Computed values

Mo2MgO4 in No. 119 by r2SCAN -> largest atomic moment 0.86 μB, magnetisation 0.00 T
ReIn6O12 in No. 148 by HSE06 -> largest atomic moment 0.45 μB, magnetisation 0.00 T, lead of parallel spins over the best other order -1 meV per magnetic atom
SrNiO4B in No. 62 by r2SCAN+U (remark: the magnetic order is undecided) -> largest atomic moment 1.00 μB, magnetisation 0.15 T, lead of parallel spins over the best other order 0.0 meV per magnetic atom
TiGaSc2O6 in No. 194 by r2SCAN+U -> largest atomic moment 0.61 μB, magnetisation 0.00 T, lead of parallel spins over the best other order -18 meV per magnetic atom
GeTcO4 in No. 109 by r2SCAN -> largest atomic moment 1.60 μB, magnetisation 0.00 T, lead of parallel spins over the best other order -135 meV per magnetic atom
WMnZn2S6 in No. 1 by r2SCAN+rVV10 -> largest atomic moment 2.87 μB, magnetisation 0.00 T, size of the spin polarisation at Fermi level 0.00 %, lead of parallel spins over the best other order -21 meV per magnetic atom
FeNbC2 in No. 166 by r2SCAN -> largest atomic moment 1.19 μB, magnetisation 0.00 T, size of the spin polarisation at Fermi level 0.00 %, lead of parallel spins over the best other order -23 meV per magnetic atom
VTaSbTe6 in No. 143 by r2SCAN+rVV10 (remark: the magnetic order is undecided) -> largest atomic moment 2.06 μB, magnetisation 0.03 T, size of the spin polarisation at Fermi level 29 %, lead of parallel spins over the best other order -2 meV per magnetic atom
Au6Ti in No. 12 by r2SCAN -> largest atomic moment 0.57 μB, magnetisation 0.00 T, size of the spin polarisation at Fermi level 0.00 %
Ru2BaO5 in No. 160 by r2SCAN -> largest atomic moment 1.26 μB, magnetisation 0.41 T, size of the spin polarisation at Fermi level 73 %, lead of parallel spins over the best other order 5 meV per magnetic atom
ZrPdCa2O6 in No. 123 by r2SCAN -> largest atomic moment 0.26 μB, magnetisation 0.10 T, size of the spin polarisation at Fermi level 67 %, lead of parallel spins over the best other order 7 meV per magnetic atom
VScO3 in No. 186 by r2SCAN+U (remark: the magnetic order is undecided) -> largest atomic moment 1.49 μB, magnetisation 0.41 T, lead of parallel spins over the best other order 0.0 meV per magnetic atom
RuHfZnO6 in No. 33 by r2SCAN (remark: the magnetic order is undecided) -> largest atomic moment 0.92 μB, magnetisation 0.00 T, lead of parallel spins over the best other order -0.7 meV per magnetic atom
Fe3CuO6 in No. 206 by r2SCAN+U (remark: the magnetic order is undecided) -> largest atomic moment 3.93 μB, magnetisation 0.00 T
MoWO5 in No. 2 by r2SCAN+rVV10 (remark: the magnetic order is undecided) -> largest atomic moment 0.13 μB, magnetisation 0.00 T, size of the spin polarisation at Fermi level 2 %, lead of parallel spins over the best other order 0.0 meV per magnetic atom
ZrLaO2 in No. 13 by r2SCAN -> largest atomic moment 0.04 μB, magnetisation 0.01 T, size of the spin polarisation at Fermi level 8 %
TiFe3O5F3 in No. 6 by r2SCAN+U -> largest atomic moment 3.95 μB, magnetisation 0.45 T, lead of parallel spins over the best other order -163 meV per magnetic atom
BiPt2Y5 in No. 38 by r2SCAN (remark: the magnetic order is undecided) -> largest atomic moment 0.10 μB, magnetisation 0.02 T, size of the spin polarisation at Fermi level 16 %
ScMnMg3N4 in No. 10 by r2SCAN -> largest atomic moment 2.91 μB, magnetisation 0.00 T, size of the spin polarisation at Fermi level 0.00 %, lead of parallel spins over the best other order -170 meV per magnetic atom
Ti2Fe3IrSi2 in I-42d by r2SCAN -> largest atomic moment 0.96 μB, magnetisation 0.00 T, lead of parallel spins over the best other order -26.2 meV per magnetic atom
CaTiVCoCu in P-3m1 by r2SCAN (remark: the magnetic order is undecided) -> largest atomic moment 1.32 μB, magnetisation 0.10 T, size of the spin polarisation at Fermi level 38 %, lead of parallel spins over the best other order 2 meV per magnetic atom
TaSr3O5 in No. 176 by r2SCAN (remark: the magnetic order is undecided) -> largest atomic moment 0.12 μB, magnetisation 0.03 T
MoHfCuS4 in No. 74 by HSE06 (remark: the magnetic order is undecided) -> largest atomic moment 1.89 μB, magnetisation 0.00 T
TiPtBiO6 in No. 33 by r2SCAN+rVV10 -> largest atomic moment 0.14 μB, magnetisation 0.07 T, size of the spin polarisation at Fermi level 20 %, lead of parallel spins over the best other order 4 meV per magnetic atom